DFT results

With TASK, we obtain for Cd4MnSeTe4 (R3m) (remark: not the ground state) a largest on-site spin moment of 4.569 μB.